Compound, Space group, Method, Mean electronic relative permittivity, Long-wavelength refractive index (mean over directions), Birefringence (extraordinary less ordinary index)
CsZnTlF4, I4mm, AK13, 2.499, 1.581, -0.034
NaRb2TlF6, R-3, r2SCAN meta-GGA, 2.194, 1.481, -0.002